| Formula | Symmetry | Functional | Result |
|---|---|---|---|
| Zn2Fe3VO8 | C2/m | r2SCAN+U | max. atomic-sphere spin moment m_s 4.00 μB |
| Co2 Hf2 Sc3 | C2/m, #12 | r²SCAN | max. atomic-sphere spin moment m_s 0.76 μB |
| Na2CdMnBr6 | R3 | r2SCAN+U+rVV10 | max. atomic-sphere spin moment m_s 4.55 μB |
| RaLa2CoS5 | I4/mcm | r²SCAN | max. atomic-sphere spin moment m_s 2.28 μB |
| TiFePtAl | F-43m | r²SCAN | max. atomic-sphere spin moment m_s 1.96 μB |
| Cr1 Ga1 Mo2 | Ama2, #40 | r²SCAN | max. atomic-sphere spin moment m_s 1.75 μB; average spin splitting in the highest 1 eV of occupied states 0.131 eV; mean spin-splitting energy over the first 1 eV of the unoccupied bands 0.11 eV; largest transport spin polarization 7 %; energy change from the most favourable altermagnetic order to the most favourable competing order 36 meV per magnetic atom |
| Co1 In1 Se3 Zr1 | Cmcm, #63 | r²SCAN | max. atomic-sphere spin moment m_s 1.81 μB |
| Al2 Fe1 Ni1 Pt2 Ti2 | P-4m2, #115 | r²SCAN | max. atomic-sphere spin moment m_s 2.14 μB |